DFT results

DD-r2SCAN gives C on O's site next to Fe on Ga's site in beta-Ga2O3 (C2/m) (in its lowest form at each charge) (remark: the supercell may bias an open shell's anisotropy; not checked against measurements) a strain derivative of the defect formation energy, dE_f/dε, for biaxial tension in the (001) plane, q = -1, EF at the VBM of -188 meV/% and a ∂E_form/∂ε for [100] uniaxial loading with free lateral relaxation, tensile strain positive, charge -1, Fermi energy at the VBM of -47 meV/%.

LAK ΔSCF on r2SCAN geometries gives a Ga atom (with a share of the trapped electrons; neighbours O at 1.87, 1.89 and 1.90 Å; nearest metal Ga at 2.60 Å; 1.55 Å from the defect) at an O vacancy with one H 2.1 Å away (charge -1; as H on metal; the missing O was bonded to 1 In and 2 Ga; the metals nearest to the vacant site are Ga at 1.6 Å, Ga at 1.6 Å, In at 2.3 Å, Ga at 3.5 Å and Ga at 3.8 Å) in amorphous oxide with a metal composition of In:Ga:Zn = 2:3:1 (remark: not checked against measurements; a learned potential made the glass; metals trap two of the electrons, and in HSE06 such forms are almost never as stable as charge +1; without the cell's charged background, about 0.2 eV higher per unit of positive charge) a Ga 2p core-level shift (CLS) from the mean Ga binding energy in the pristine film of -0.46 eV.

r2SCAN on HSE06 geometries gives Si substituting for Al in theta-Al2O3 (charge 0, spin 1/2, on the Al site with 4 O at a mean 1.77 Å, about C1 symmetry, nucleus: Al with 6 O at 1.82 to 2.01 Å, 3.28 Å from the atom with the most spin) (remark: this charge is never the stable one; the isotropic part lacks core polarization) an isotropic component of the aluminum-27 hyperfine interaction of 87.0 MHz and a ²⁷Al dipolar hyperfine coupling b (A∥ = a_iso + 2b) of 3.70 MHz.

r2SCAN+rVV10 + harmonic transition-state theory on rescaled r2SCAN geometries and vibrations predicts that Ar migration by the interstitial mechanism in IrSi (Pnma) (on the way Ar takes a site of Si and pushes that atom out, in the fastest direction, along [010], under 1 bar of Ar, as if the solution stayed dilute and no compound formed) (remark: not checked against measurements; the small cell strains the interstitial, raising its energy; the small cell strains the saddle, raising its energy; one saddle of the network is mostly a move of host atoms, with an assumed prefactor; a lower path may have been missed) has a log₁₀ of the permeability Φ (atoms m⁻¹ s⁻¹) at 100 °C of -126.0, a log₁₀ of the permeability Φ (atoms m⁻¹ s⁻¹) at 400 °C of -63.4 and a log₁₀ of the permeability Φ (atoms m⁻¹ s⁻¹) at 800 °C of -34.3.

ωB97M-V//ωB97X-D3(BJ) gives the gas-phase protolysis NbH2Cl3 + H2 → NbH3Cl2 + HCl (remark: this method missed its lab check on activation energies) an activation enthalpy at 298 K relative to the separated reactants on the singlet surface of 116.0 kJ/mol.

DFT (r2SCAN) predicts that the Sc–B complex (Sc_Ga–B_Ga) in α-GaN (charge 0, Cs symmetry, local vibrational mode: the 5th highest of 6, in a phonon gap) has a mode kinetic energy fraction on N at 1.75 Å from the defect's B of 0.42, a mode kinetic energy fraction on N at 1.61 Å from the defect's B of 0.18, a proportion of the vibrational mode's kinetic energy localised on the boron of the defect of 0.11, a mode kinetic energy fraction on N at 1.64 Å from the defect's B of 0.05 and a mode kinetic energy fraction on N at 1.65 Å from the defect's B of 0.04.

hybrid DFT (HSE06) predicts that the Au interstitial in CuAu-I ordered In0.5Ga0.5As (an ordered alloy, in the lowest form on its migration path) (remark: a rival form or path lies close; not checked against measurements) has a relaxation volume of the defect with charge +1, electron chemical potential at the VBM of 32.0 Å^3 and a relaxation volume in charge state +1 with the Fermi level at the conduction band minimum of 48.6 Å^3.

DFT (r2SCAN) predicts that an O atom (bonded to 1 In and 3 Zn; 2.91 Å from the defect) at interstitial H (charge -1; as H on metal; nearest metals Zn at 1.6 Å, Zn at 1.6 Å, In at 2.9 Å, In at 2.9 Å and In at 3.2 Å) in amorphous In-Zn oxide (In:Zn = 1:1) (remark: such values missed their lab check; a learned potential made the glass; usually not the lowest form at this charge; includes a lasting rearrangement of the glass) has a ¹⁷O quadrupole coupling C_Q (eQV_zz/h) of -2.25 MHz and a quadrupolar asymmetry of 0.88.

harmonic transition-state theory on rev-vdW-DF2 gives the reaction Ni(CH2CHCH2)(Cp)* → Ni(cyclo[CCHCHCHCH])(CH2CHCH2)* + H* on Al/Ni-terminated NiAl(110) precovered with 10.7 H per nm² (0.94 nm² cell) (remark: this method missed its lab check on clean surfaces' barriers; may be too fast, as any rise to the separated fragments isn't counted) a log10 kf(200 °C) in s⁻¹ of 1.6, a log10 kf(300 °C) in s⁻¹ of 3.4, a log10 kf(400 °C) in s⁻¹ of 4.7 and a log₁₀ of the reaction probability per gas-surface collision at 300 °C, without blocking by the layer of -8.9.

rev-vdW-DF2//r2SCAN+rVV10 gives the reaction SiH4(g) → SiH3* + H* (dissociative adsorption; SiH3 goes to the As atom and H to the In atom) at a threefold atom at the trench's edge and the dimer atom that it bears (bare In and bare As) on adsorbate-free InAs(001)-β2(2×4) (2.96 nm² cell) (remark: not checked against measurements) an adsorption energy before reaction (negative if bound) of -0.29 eV and a reaction energy from separated reactants to product of -0.24 eV.

r2SCAN + transition-state theory with a kT/h prefactor gives a Si dangling-bond site (neighbours: two C, one O) near the SiO2-on-3C-SiC(001) interface (0.8 Å into the 3C-SiC from interface 2, total charge 0, reaction: Si• + H2 → Si-H + H) (remark: one path at one site in one model; the same calculation in HSE06 missed its lab check) a log10 of the ZPE-corrected forward rate constant in s⁻¹ at 125 °C of -2.2 and a log10 of the ZPE-corrected forward rate constant in s⁻¹ at 400 °C of 4.2.

r2SCAN+rVV10 on rescaled PBEsol geometries predicts that adsorbed atomic Cl on the (111) surface of Al (Fm-3m) (unreconstructed, with the B step (close-packed, with a triangular microfacet), on the vicinal (332) surface with terraces 13.1 Å wide, one Cl per 8.5 Å of step) (remark: this method missed its lab check) has a step-edge binding energy Eb (most favourable terrace site to most favourable step site, positive for attraction to the step) of 0.39 eV, a change in step line energy upon Cl segregation from the terrace to the step edge of -46 meV/Å, a log10 enrichment factor of the preferred step site over the preferred terrace site from dilute-limit Boltzmann statistics at 25 °C of 6.6, a log10 enrichment factor of the preferred step site over the preferred terrace site from dilute-limit Boltzmann statistics at 200 °C of 4.2 and a log10 enrichment factor of the preferred step site over the preferred terrace site from dilute-limit Boltzmann statistics at 400 °C of 2.9.

hybrid DFT (HSE06) gives a Si dangling bond (backed by two O and one Si) with As in place of the Si near the interface of SiO2 on Si(001) (model 2) (0.9 Å into the amorphous SiO2 from interface 1) (remark: one site in one model; the defect moves or rebonds away from this site; not checked against measurements) a passivation reaction energy (negative if exothermic) exchanging atoms with grey As and Si (Fermi level at mid-gap of Si) of 2.40 eV.

DFT-LDA gives the AbbA BaC-stacked HfSSe/GaSe heterobilayer with HfSSe on top, ordered S-Hf-Se from the bottom (sites lettered from the bottom, anions in capitals, strained to a common lattice) (remark: not checked against measurements) a calculated energy gap of 0.65 eV.

DFT (PBEsol) gives the band of the Si-O stretch of O bonded to Hf and Si (one mode per cell) at the reacting site before the step O-Hf(C5H5)(OH)2* + H2O → O-Hf(OH)3* + CpH (earlier: HfCp(NMe2)3 binds at O-H and loses NMe2 as HNMe2, then H2O replaces the grafted group's NMe2 with OH, releasing HNMe2 (twice)) on α-cristobalite SiO2(101) slab bearing 4.9 single silanols (≡Si-OH) per square nanometer of surface (1.6 nm² cell) a mean length of the bonds involved in the stretch of 1.610 Å.

HSE06 on r2SCAN geometries gives an O atom (bonded to 1 In and 2 Ga; 3.46 Å from the defect) at interstitial H (charge +1; as a hydroxyl; nearest metals Ga at 2.4 Å, Ga at 2.4 Å, In at 2.8 Å, In at 2.9 Å and Ga at 3.0 Å) in amorphous In-Ga mixed oxide with a molar In-to-Ga ratio of 1:1 (remark: such values missed their lab check; a learned potential made the glass; includes a lasting rearrangement of the glass) a ¹⁷O quadrupole coupling C_Q (eQV_zz/h) of 6.66 MHz.

PBEsol on r2SCAN geometries gives an extra Mn atom in fluorosilicate glass (SiOF) with 7% F (charge 0, mean over cells' lowest sites) (remark: not checked against measurements; the glass is a bond-switching model) an E_sol vs. bulk Mn of 3.13 eV and a solution energy (atomic Mn reference) of -1.42 eV.

DFT (r2SCAN) gives HfO2 (polar orthorhombic Pca2₁) doped with Nd on 6.25% of the cation sublattice and charge-balanced by vacancies on 1.56% of O sites ((001) film at -2% biaxial strain, one quasi-random Hf30Nd2O63 cell, uniform polarization reversal through the tetragonal structure) (remark: the same calculation in r2SCAN+rVV10 missed its lab check; the tetragonal structure is distorted; real films switch at far lower fields) a theoretical intrinsic coercivity from the steepest slope of the polarization-reversal path, forward of 22.6 MV/cm and a homogeneous-switching coercive field from the path's steepest slope, backward of 11.4 MV/cm.

DFT (r2SCAN) gives the 96 O atoms in amorphous Ga-Zn mixed oxide with a molar Ga-to-Zn ratio of 2:1 (defect-free, quenched sample 5) (remark: not checked against measurements; a learned potential made the glass) an average initial-state O 1s binding energy shift of the 47 atoms bonded to 2 Ga and 1 Zn, relative to the average over all O atoms of -0.03 eV, an average initial-state O 1s binding energy shift of the 9 atoms bonded to 2 Ga and 2 Zn, relative to the average over all O atoms of 0.16 eV, an initial-state contribution to the oxygen 1s binding-energy shift, averaged over the 19 atoms bonded to 3 Ga and referenced to the average of all oxygen atoms of 0.19 eV, an average initial-state O 1s binding energy shift of the 7 atoms bonded to 3 Ga and 1 Zn, relative to the average over all O atoms of 0.10 eV, an average initial-state O 1s binding energy shift of the 10 atoms bonded to 1 Ga and 2 Zn, relative to the average over all O atoms of -0.42 eV and an average initial-state O 1s binding energy shift of the 3 atoms bonded to 1 Ga and 3 Zn, relative to the average over all O atoms of 0.08 eV.

r2SCAN molecular dynamics gives the recoil ejection of F from the surface of a-HfO2 with F (reconstructed) (kick along the outward normal to the F atom, which has 2 F-Hf bonds to the surface and lies 1.66 Å below the highest atom, 1.19 nm² cell at 0 K, one trajectory after a recoil of 10.02 eV) (remark: a learned potential made the glass) a fluorine height increase Δh at 55.55 fs of 3.55 Å and a fluorine height increase Δh at 68.13 fs of 4.08 Å.

PBEsol on r2SCAN geometries predicts that an Ge atom occupying an W site in amorphous Ta40W35Si25 (mean over sites) (remark: not checked against measurements; a learned potential made the glass; only 2 sites gave a value) has a substitution energy with bulk Ge and bulk W as reference states of 0.18 eV.

DFT (PBEsol) gives Cl diffusion along the coherent interface of Rh(111) with Ru(0001) (matched at 1:1 surface cells, rotated by 0°, Ru strained by -0.6% and -0.6%) (remark: the same calculation in r2SCAN missed its lab check; an idealized interface) an Em(Cl_Rh–V_Rh) along [-101] of 2.35 eV, an Em(Cl_Rh–V_Rh) along [1-21] of 2.35 eV, an Em of the Cl interstitial/interstitialcy along [-101] of 1.41 eV and an Em of the Cl interstitial/interstitialcy along [1-21] of 1.41 eV.

HSE06 on r2SCAN geometries predicts that an O atom (bonded to 2 In and 2 Zn; 2.80 Å from the defect) at an O vacancy holding one H (charge +1; as H on metal; the missing O was bonded to 3 In and 2 Zn; nearest metals Zn at 1.9 Å, In at 2.1 Å, In at 2.5 Å, In at 2.7 Å and Zn at 2.7 Å) in amorphous In-Zn mixed oxide with a molar In-to-Zn ratio of 1:2 (remark: such values missed their lab check; a learned potential made the glass) has a ¹⁷O quadrupole coupling C_Q (eQV_zz/h) of -2.20 MHz.

rev-vdW-DF2//r2SCAN+rVV10 predicts that the etch step (*Si)2(*SiH)Si• + CH2F2(g) → (*Si)2(*SiH)SiF + CH2F(g) (the dangling bond taking F from CH2F2) on hydrogen-passivated Si(100)-2×1 surface with one hydrogen atom on each dimer atom (1.18 nm² cell) (remark: r2SCAN+rVV10 missed its lab check on barriers; semilocal DFT tends to lower or remove radicals' barriers) has an energy barrier from the adsorbed reactants to the transition state of 0.81 eV, an ETS (relative to separated reactants) of 0.62 eV, an energy barrier for the back reaction from the adsorbed product complex of 1.32 eV and an overall Ea (max. rise from any state to a later one, incl. desorption) of 0.81 eV.